DFT results

| formula | space group | functional | remark | result |
|---|---|---|---|---|
| CaMn₂O₅ | Pmmn, No. 59 | DFT (r2SCAN) | not the ground state | density 4.580 g/cm³; mean distance to the nearest neighbour 1.890 Å; lattice constant a 3.729 Å; lattice constant b 11.61 Å; lattice constant c 3.852 Å; mean distance from the Mn site to its first shell of neighbours 1.751 Å |
| Ga₄Al₃P₄As₃ | Imm2, No. 44 | DFT (r2SCAN) | - | bulk modulus 82 GPa |